[DFT (r2SCAN)] BiGe2Pd6 (11-22) [P-62m, no. 189]: r²SCAN adsorption energy E_ads of molecularly adsorbed H2 = -0.34 eV
[DFT (PBEsol)] Fe4GeSiTi2 [P4/mmm, no. 123]: modulus of elasticity in shear = 149 GPa, E-modulus = 371 GPa